{"formula": "RhScAl2S6", "sg": "R-3", "xc": "PBEsol+DMFT", "largest long-lived d-shell local moment in the paramagnetic state [μ_B]": 0.036, "maximum instantaneous local moment of a d shell [μ_B]": 1.150}
{"formula": "Nb6InSn", "sg": "Pm-3, no. 200", "xc": "PBEsol+DMFT", "largest long-lived d-shell local moment in the paramagnetic state [μ_B]": 0.190, "maximum instantaneous local moment of a d shell [μ_B]": 1.752, "mass enhancement m*/m": 1.143}
{"formula": "WRu3Cu2", "sg": "P4/mmm, no. 123", "xc": "PBEsol+DMFT", "largest long-lived d-shell local moment in the paramagnetic state [μ_B]": 0.479, "maximum instantaneous local moment of a d shell [μ_B]": 1.610, "mass enhancement m*/m": 1.307}
{"formula": "PdSeO3", "sg": "P21/m, no. 11", "case": "-1.6% equibiaxial strain in (001)", "xc": "PBEsol+DMFT", "largest long-lived d-shell local moment in the paramagnetic state [μ_B]": 0.020, "maximum instantaneous local moment of a d shell [μ_B]": 0.789}
{"formula": "ZrRu3C", "sg": "Pm-3m, no. 221", "xc": "PBEsol+DMFT", "largest long-lived d-shell local moment in the paramagnetic state [μ_B]": 0.069, "maximum instantaneous local moment of a d shell [μ_B]": 1.526, "mass enhancement m*/m": 1.176}
{"formula": "MgMo2Se4", "sg": "Fd-3m", "xc": "PBEsol+DMFT", "remark": "not the ground state", "largest long-lived d-shell local moment in the paramagnetic state [μ_B]": 2.837, "maximum instantaneous local moment of a d shell [μ_B]": 3.078}
{"formula": "Fe2PdAl3", "sg": "P-3m1", "xc": "PBEsol+DMFT", "largest long-lived d-shell local moment in the paramagnetic state [μ_B]": 0.298, "maximum instantaneous local moment of a d shell [μ_B]": 1.648, "mass enhancement m*/m": 1.461}
{"formula": "CoPdNi2N", "sg": "P4/mmm", "xc": "PBEsol+DMFT", "remark": "not the ground state", "largest long-lived d-shell local moment in the paramagnetic state [μ_B]": 1.183, "maximum instantaneous local moment of a d shell [μ_B]": 1.703, "mass enhancement m*/m": 2.969}
{"formula": "LaNiBi", "sg": "F-43m, no. 216", "xc": "PBEsol+DMFT", "largest long-lived d-shell local moment in the paramagnetic state [μ_B]": 0.013, "maximum instantaneous local moment of a d shell [μ_B]": 0.956}
{"formula": "NbCo2Cu", "sg": "Fm-3m, no. 225", "case": "keeping the NbCo2Al lattice", "xc": "PBEsol+DMFT", "largest long-lived d-shell local moment in the paramagnetic state [μ_B]": 0.194, "maximum instantaneous local moment of a d shell [μ_B]": 1.743, "mass enhancement m*/m": 1.486}
{"formula": "TiTaNb2N4", "sg": "P4mm, no. 99", "xc": "PBEsol+DMFT", "largest long-lived d-shell local moment in the paramagnetic state [μ_B]": 0.094, "maximum instantaneous local moment of a d shell [μ_B]": 1.590}
{"formula": "VP", "sg": "I41md, no. 109", "xc": "PBEsol+DMFT", "largest long-lived d-shell local moment in the paramagnetic state [μ_B]": 0.097, "maximum instantaneous local moment of a d shell [μ_B]": 1.835, "mass enhancement m*/m": 1.203}